G0W0 from r²SCAN (with r²SCAN's spin-orbit coupling added) predicts that hexagonal KAgTe (potassium silver telluride) (P63/mmc, hexagonal) has a calculated lowest direct G₀W₀ quasiparticle gap including SOC of 1.47 eV and a smallest vertical gap minus band gap by single-shot GW including spin-orbit effects of 0.00 eV.